Computed values

At the r2SCAN + Kubo-Greenwood on PBEsol geometries level, randomly placed Cr atoms on Mo sites in Mo [Im-3m] (25.0 per 100 lattice sites, begun with parallel moments, atoms at rest, averaged over directions) (remark: over 15% unsure, as the sampled cells differ; functionals differ widely on it; from only two cells; some moments ended antiparallel, which may not be the lowest order; this functional tends to overestimate metals' moments) shows a spin-resolved residual resistivity for spin aligned with the starting magnetization of 15 μΩ·cm and a ρ0↓ (↓ = spin antiparallel to the starting moments) of 11 μΩ·cm.
According to PBEsol + Kubo-Greenwood, disorder due to antisite defects in CoAl [#221] (order parameter η = 0.91 (η = 1 ordered, η = 0 random), parallel initial spins, ions fixed at their sites, isotropic average over directions) (remark: not checked against measurements; from only two cells; a cell was relaxed with other moments than it ended with) has a spin-resolved residual resistivity for spin aligned with the starting magnetization of 160 μΩ·cm and a ρ0↓ (↓ = spin antiparallel to the starting moments) of 410 μΩ·cm.